First-principles data

Calculations on a Ga atom (bonded to 4 O; 3.98 Å from the defect) at an O vacancy (charge 0; the missing O was bonded to 3 Ga; nearest metals Ga at 1.2 Å, Ga at 1.7 Å, Ga at 2.6 Å, Ga at 3.1 Å and Ga at 3.1 Å) in gallium zinc oxide (amorphous, 5 Ga per 1 Zn) with HSE06 on r2SCAN geometries (remark: such values missed their lab check; a learned potential made the glass; includes a lasting rearrangement of the glass) yield a ⁷¹Ga quadrupole coupling constant (C_Q) of 8.6 MHz.

With LAK on r2SCAN geometries, we obtain for a Ga atom (bonded to 4 O; 3.05 Å from the defect) at an O vacancy holding two H (charge 0; as two H on metals; the missing O was bonded to 2 In and 1 Zn; nearest metals Zn at 2.0 Å, In at 2.1 Å, Zn at 2.9 Å, In at 3.1 Å and Zn at 3.4 Å) in a-InGaZnO (In:Ga:Zn = 2:1:2) (remark: such values missed their lab check; a learned potential made the glass; includes a lasting rearrangement of the glass) a ⁷¹Ga quadrupole coupling constant (C_Q) of 11.3 MHz.

With LAK on r2SCAN geometries, we obtain for a Ga atom (bonded to 5 O; 3.27 Å from the defect) at interstitial H (charge -1; as H on metal; nearest metals Ga at 1.5 Å, Ga at 2.4 Å, Ga at 3.1 Å, Ga at 3.2 Å and Ga at 3.3 Å) in amorphous Ga2O3 (remark: such values missed their lab check; a learned potential made the glass; usually not the lowest form at this charge) a ⁷¹Ga quadrupole coupling constant (C_Q) of 7.6 MHz.

With r2SCAN with semicore states, we obtain for a Ga atom (bonded to 5 O at 1.84 to 2.05 Å) in amorphous Ga-Zn oxide (Ga:Zn = 2:1) (defect-free, quenched sample 5) (remark: such values missed their lab check; a learned potential made the glass) a ⁷¹Ga quadrupole coupling constant (C_Q) of -23.0 MHz.

With r2SCAN with semicore states, we obtain for a Ga atom (bonded to 4 O at 1.83 to 1.85 Å) in indium gallium oxide (amorphous, 2 In per 1 Ga) (defect-free, melt-quenched sample 4) (remark: such values missed their lab check; a learned potential made the glass) a ⁷¹Ga quadrupole coupling constant (C_Q) of 15.0 MHz.

With HSE06 on r2SCAN geometries, we obtain for a Ga atom (bonded to 4 O; 2.95 Å from the defect) at an O vacancy (charge +2; the missing O was bonded to 2 In, 1 Ga and 1 Zn; nearest metals Zn at 2.2 Å, In at 2.3 Å, In at 2.3 Å, Ga at 2.9 Å and Ga at 3.2 Å) in amorphous In-Ga-Zn oxide (In:Ga:Zn = 1:3:2) (remark: such values missed their lab check; a learned potential made the glass) a ⁷¹Ga quadrupole coupling constant (C_Q) of 44.2 MHz.

With LAK on r2SCAN geometries, we obtain for a Ga atom (bonded to 4 O; 2.12 Å from the defect) at an O vacancy (charge +2; the missing O was bonded to 1 In and 2 Ga; nearest metals Ga at 2.1 Å, Ga at 2.3 Å, In at 2.4 Å, Ga at 3.1 Å and Ga at 3.2 Å) in indium gallium oxide (amorphous, 1 In per 5 Ga) (remark: such values missed their lab check; a learned potential made the glass; includes a lasting rearrangement of the glass) a ⁷¹Ga quadrupole coupling constant (C_Q) of 29.5 MHz.

Calculations on a Ga atom (bonded to 5 O; 4.00 Å from the defect) at interstitial H (charge -1; as a hydroxyl; nearest metals Ga at 2.4 Å, In at 2.5 Å, In at 2.8 Å, In at 3.0 Å and In at 3.6 Å) in amorphous In-Ga-Zn oxide (In:Ga:Zn = 3:2:1) with LAK on r2SCAN geometries (remark: such values missed their lab check; a learned potential made the glass; it may ionize in a larger cell; metals trap two of the electrons, and in HSE06 such forms are almost never as stable as charge +1) yield a ⁷¹Ga quadrupole coupling constant (C_Q) of 23.4 MHz.